With PBE0@PBE, we obtain for the (110) surface plane of zinc blende SiGe (H-terminated 9.8 Å slab) an ionization energy of 5.19 eV.
As measured, SiO2 (amorphous) has an ionisation energy of 9.4 eV. With DFT-PBEsol, we obtain for the (001) surface plane of α-cristobalite SiO₂ [#92] (8.9-Å-thick slab) an ionization energy of 8.16 eV.
With DFT (LDA), we obtain for a 2D slab of WS₂ an ionization energy of 5.95 eV.
Experimentally, KF (Fm-3m) has an ionisation energy of 10.44 eV (photoelectric threshold). Calculations on the (001) surface plane of carobbiite (KF) (16.3-Å-thick slab) with DFT-PBEsol yield an ionization energy of 6.03 eV.
Calculations on the (101̄0) surface plane of Ge₃Si [#186] (H-terminated 6.8 Å slab) with HSE06@PBE yield an ionization energy of 4.91 eV.
With DFT (r2SCAN), we obtain for the (101̄0) surface plane of Cu₂GaAlO₄ [#164] (5.0-Å-thick slab) an ionization energy of 4.97 eV.
With DFT (LDA), we obtain for the (112̄0) surface plane of HgMg₃S₂Se₂ [#156] (6.2-Å-thick slab) an ionization energy of 5.91 eV.
Calculations on a 2D slab of Sn₂S₃Se [#31] (1 ML) with revPBE+D3 (remark: doubtful) yield an ionization energy of 6.15 eV.
In experiments on CdTe (phase not stated), the ionisation energy is 5.78 eV (p-type, quoted as hole affinity). Calculations on the (101̄0) surface plane of wurtzite CdTe [#186] (8.1-Å-thick slab) with HSE06@PBE yield an ionization energy of 5.77 eV.
Measurements on MoO3 (Pnma) find an ionisation energy of 9.5 eV. Calculations on a 2D slab of α-MoO₃ (1 ML) with vdW-DF-cx yield an ionization energy of 8.28 eV.
Calculations on the (010) surface of Ba2LaSbO6 [C2/m] (9.1 Å film) with PBE+D3(BJ) yield an ionization energy of 4.77 eV.
Calculations on a 2D slab of ZrS₃ with r2SCAN+D3(BJ)-ATM yield an ionization energy of 6.30 eV.
With DFT-PBEsol, we obtain for the (0001) surface plane of 4H-Ge (H-terminated 19.7 Å slab) an ionization energy of 4.23 eV.
With DFT (r2SCAN), we obtain for the (110) surface plane of LiAsSe₂ [#12] (10.8-Å-thick slab) (remark: doubtful: the cells may differ in a second way, such as a distortion that only some of them made, so their differences needn't come from the stated change) an ionization energy of 5.43 eV.
With DFT-PBE, we obtain for the (100) surface plane of matlockite-type BaFI (13.8-Å-thick slab) an ionization energy of 4.97 eV.
With DFT (LDA), we obtain for the (001) surface plane of m-ZrO₂ (10.6-Å-thick slab) an ionization energy of 7.47 eV.